{"compound": "orthorhombic TcP4", "space_group": "Pbca, orthorhombic", "method": "r2SCAN", "E above hull [meV/atom]": 0.0, "atomisation energy per atom [eV per atom]": 4.45, "density [g/cm3]": 4.68, "measured": "density 4.75 g/cm³ (r (orthorhombic), 298 K, X-ray density)"}